Calculated properties

r2SCAN+U run on Fe2(HPO3)F2 (space group Pnma) finished: VB1–VB2 splitting in the spin channel of the VBM = 0.00 eV
r2SCAN + spin-orbit coupling run on Mg3O7Ti2 (space group #36) finished: magnitude of the valence-band spin splitting = 0.00 meV, conduction-band spin splitting = 10 meV
r2SCAN+rVV10 run on Cs2PdBi2 (space group Cmcm) finished: bulk modulus B_0 = 17 GPa
r²SCAN run on Ca3NbO6 (space group #14) finished: 44 component of the elastic stiffness tensor in Voigt notation = 60.9 GPa, 55 component of the elastic stiffness tensor in Voigt notation = 47.5 GPa, 66 component of the elastic stiffness tensor in Voigt notation = 56.2 GPa, 15 component of the elastic stiffness tensor in Voigt notation = 5.2 GPa, 25 component of the elastic stiffness tensor in Voigt notation = -12.2 GPa, 35 component of the elastic stiffness tensor in Voigt notation = 10.3 GPa
r²SCAN run on In2Pd8Sb (space group #12) finished: abs(C_Q) for Sb = 112 MHz, maximum antimony nuclear quadrupole resonance (NQR) frequency = 33.5 MHz
r²SCAN run on Al5Ba2SnSr3 (space group #187) finished: electric field gradient V_zz at Ba = 0.08 ×10²¹ V/m², EFG asymmetry parameter η at the Ba site = 0.00, abs(C_Q) for Ba = 0.443 MHz, maximum barium nuclear quadrupole resonance (NQR) frequency = 0.221 MHz, electric field gradient V_zz at Sn = -2.33 ×10²¹ V/m², EFG asymmetry parameter η at the Sn site = 0.00
r²SCAN run on B2Ru3Tm (space group #191) finished: reflectivity for light of wavelength 450 nm = 44 %, reflectivity for light of wavelength 550 nm = 44 %, reflectivity for light of wavelength 633 nm = 63 %, reflectivity for light of wavelength 650 nm = 65 %
r²SCAN run on F7Pb2Rh (space group #14) finished: VB1–VB2 splitting = 0.00 eV
r²SCAN run on Sc3Zr3PdTe2 (space group P-62m) finished: cell volume per atom = 21.6 Å^3/atom
r2SCAN+rVV10 run on lead bromide iodide (space group #62) finished: pressure coefficient of the band gap dE_g/dP = -89.2 meV/GPa, calculated bandgap volume deformation potential α_V = 1.68 eV, B = 18.8 GPa
r²SCAN run on platinum silicide (space group #63) finished: C_abs/V of a small sphere in water (400–700 nm) = 11 μm²/μm³, C_abs/V of a small sphere in water (700–1350 nm) = 6.3 μm²/μm³
r²SCAN run on N4Na3O12Tl (space group #155) finished: average net Bader charge per Na atom = 0.91 e, average net Bader charge per Tl atom = 0.88 e, average net Bader charge per N atom = 0.90 e, average net Bader charge per O atom = -0.60 e